Computed values

Calculations on trigonal Cs2LiAlF6 (P-3m1, #164) with DFT (LDA) yield a volume of 15.1 Å³ per atom.